Calculated properties

At the RPBE level, V3CAs (Cmcm) (compare: mixture) shows an electronic band gap from the Hammer–Hansen–Nørskov (RPBE) functional of 0.00 eV.
According to RPBE, indium bismuthide (InBi) (P4/nmm) (compare: structure) has an electronic band gap from the Hammer–Hansen–Nørskov (RPBE) functional of 0.00 eV.
Experimentally, PdBi2 (I4/mmm) has a band gap of 0 eV (β, a metal, no gap). According to RPBE, tetragonal PdBi2 (compare: structure) has an electronic band gap from the Hammer–Hansen–Nørskov (RPBE) functional of 0.00 eV.